First-principles data

Within scalar-relativistic Hartree-Fock, an isolated pair of neutral He and Li atoms (lowest electronic state found, relative to the separate atoms) (remark: not checked against measurements) is found to have an interaction energy at a separation of 1.2 Å of 1.482 eV, an interaction energy at a separation of 1.3 Å of 1.022 eV, an interaction energy at a separation of 1.4 Å of 0.742 eV, an interaction energy at a separation of 1.5 Å of 0.571 eV, an interaction energy at a separation of 1.6 Å of 0.464 eV and an interaction energy at a separation of 1.8 Å of 0.346 eV.